Simulation summary

MnNiO$_8$Se$_2$ in #164 by r²SCAN+U → single-crystal elastic constant C11 186 GPa, single-crystal elastic constant C12 90.0 GPa, single-crystal elastic constant C13 60.4 GPa, single-crystal elastic constant C33 109 GPa, single-crystal elastic constant C44 17.7 GPa, single-crystal elastic constant C14 -1.2 GPa
Na2AgAlAs2 in Ibam, orthorhombic by r²SCAN shifted to the HSE06 gap → long-wavelength refractive index 3.02, ε$_∞$ 9.12, index of refraction n for 589 nm light 3.64, long-wavelength birefringence 0.294, birefringence Δn at 589 nm 0.584, photon energy at which the direct absorption coefficient reaches 1 μm⁻¹ 1.37 eV
O$_{12}$S$_3$Sb$_2$ in #167 by r²SCAN shifted to the HSE06 gap → long-wavelength refractive index 1.76, ε$_∞$ 3.09, index of refraction n for 589 nm light 1.79, long-wavelength birefringence 0.021, birefringence Δn at 589 nm 0.024, Abbe number 34
BFeLiO$_3$ in #1 by r²SCAN+U shifted to the HSE06 gap → long-wavelength refractive index 1.75, ε$_∞$ 3.07, index of refraction n for 589 nm light 1.78, long-wavelength birefringence 0.042, birefringence Δn at 589 nm 0.042, Abbe number 38
CaPdO3 in Cmcm by r2SCAN → V/N 11.2 A^3/atom
Ag$_3$Au$_2$Sr$_2$ in #12 by r2SCAN → R(450 nm) 56 %, R(550 nm) 64 %, R(633 nm) 66 %, R(650 nm) 66 %
Nb$_2$PdS$_4$Se$_2$ in #12 by r²SCAN+rVV10 → Pugh's ratio B/G 1.91, longitudinal acoustic velocity 3.87 km s⁻¹, transverse sound velocity 2.15 km s⁻¹, average acoustic velocity 2.39 km s⁻¹, Debye characteristic temperature 261 K, glass limit of κ$_{lat}$ 0.61 W m⁻¹ K⁻¹
Ag$_2$Ca$_3$Ga$_7$ in #166 by r2SCAN → real relative permittivity (n² − k²) at 633 nm -10, ε$_2$ at 633 nm 19
Al$_5$CoNi$_4$ in #123 by r2SCAN → colour parameter L* 67, a* coordinate in CIELAB color space 6, b* coordinate in CIELAB colour space -9, chroma C* 11
Au$_4$Pd$_4$Zn in #139 by r2SCAN → Bader volume averaged over Pd sites 15.5 Å^3, Bader volume averaged over Au sites 17.4 Å^3, Bader volume averaged over Zn sites 11.2 Å^3
FNaNiO$_4$S in #15 by r²SCAN+U → mean atoms-in-molecules (AIM) charge on Na 0.91 e, mean atoms-in-molecules (AIM) charge on Ni 1.48 e, mean atoms-in-molecules (AIM) charge on S 4.08 e, mean atoms-in-molecules (AIM) charge on O -1.42 e, mean atoms-in-molecules (AIM) charge on F -0.77 e
FrTcF6 in R-3m by r2SCAN → effective mass of conduction electrons within the a–b plane 13 m_0, c-axis electron effective mass 15 m_0
Cu$_2$Ge$_2$Sr in #139 by r2SCAN → mean atoms-in-molecules (AIM) charge on Sr 1.37 e, mean atoms-in-molecules (AIM) charge on Cu -0.14 e, mean atoms-in-molecules (AIM) charge on Ge -0.54 e
MnO$_{15}$P$_5$ in #11 by r²SCAN+U+rVV10 → formation enthalpy -2.06 eV/atom
Sc3Sn5 in Fddd by r2SCAN → interband ε$_2$ at 3 eV 17, interband ε$_2$ at 5 eV 8.3
W2Ni3Pt4 in C2/m by r2SCAN → density of states at the Fermi level with spin-orbit coupling 0.45 per eV per atom, cohesion energy calculated with SO coupling 5.74 eV/atom